Simulation summary

Task: estimate the rigid-ion Morse (force field) result for Ba3SrZr2O8 (barium strontium zirconium oxide) in No. 38.
Answer: bulk modulus 112 GPa

Q: What does PET-MAD-S 1.6 (machine-learned potential) give for WMoC (tungsten molybdenum carbide) in No. 156?
A: The bulk modulus is 289 GPa.

Q: What does PET-MAD-S 1.6 (machine-learned potential) give for WNbGeSi3 in No. 6?
A: The bulk modulus is 172 GPa.

Q: What does DFT-PBEsol give for antiperovskite Sr3PbO?
A: The bulk modulus is 47 GPa.

Q: What does PET-OMat-S+D3(BJ) (machine-learned potential) give for Ga2Al3P2As3 in Imm2?
A: The bulk modulus is 76 GPa.

Q: What does PET-MAD-S 1.6 (machine-learned potential) give for Li2GeSeS2 in No. 9?
A: The bulk modulus is 34 GPa.

Task: estimate the SevenNet-0 (machine-learned potential) result for ZnGePAs in No. 160.
Answer: bulk modulus 58 GPa

Task: estimate the DFT-PBEsol result for CsRbTiF6 (cesium rubidium titanium fluoride) in No. 156.
Answer: bulk modulus 23 GPa

Q: What does PET-OMat-S+D3(BJ) (machine-learned potential) give for TaNbBr5Cl3 in No. 1?
A: The bulk modulus is 15 GPa.

Task: estimate the DFT-PBE result for VWN2 (vanadium tungsten nitride) in No. 25.
Answer: bulk modulus 348 GPa

Q: What does DFT-PBEsol give for Mg2HfSiAs4 in No. 82?
A: The bulk modulus is 60 GPa.

Task: estimate the PET-OMAD-S (machine-learned potential) result for BaSr3 intermetallic in No. 225.
Answer: bulk modulus 10 GPa

Q: What does MACE-MPA-0 (machine-learned potential) give for YAl3P3N in No. 8?
A: The bulk modulus is 84 GPa.

Task: estimate the MACE-MPA-0+D3(BJ) (machine-learned potential) result for Ga2AsSb in No. 26.
Answer: bulk modulus 61 GPa

Task: estimate the MACE-MPA-0 (machine-learned potential) result for ScGaBi2O6 (scandium gallium bismuth oxide) in No. 146.
Answer: bulk modulus 91 GPa

Task: estimate the MACE-MPA-0 (machine-learned potential) result for Zr3C (zirconium carbide) in No. 182.
Answer: bulk modulus 112 GPa